Computed values

At the r²SCAN level, Y₄HfN₅ (P-3m1, no. 164) shows a ΔEf of -1.93 eV/atom.

At the r²SCAN level, CrCoB (Pnma, no. 62) shows a ΔEf of -0.22 eV/atom.

At the r²SCAN level, ScMg₂Ni (P4mm, no. 99) shows a ΔEf of -0.21 eV/atom.

At the r2SCAN+rVV10 level, PKU-5 (Al4B6O15) shows a ΔEf of -2.90 eV/atom.

At the r²SCAN level, KAu₃Hf₂O₆ (C2/m, no. 12) shows a ΔEf of -2.09 eV/atom.

At the r2SCAN+rVV10 level, K₄BeAs₂ (R-3m, no. 166) shows a ΔEf of -0.56 eV/atom.

According to r²SCAN, SrPdO₃ (Pnma, no. 62) has a ΔEf of -1.59 eV/atom.

At the r2SCAN0 level, CsAg7Bi8F32 (I4/mmm) shows a ΔEf of -2.21 eV/atom.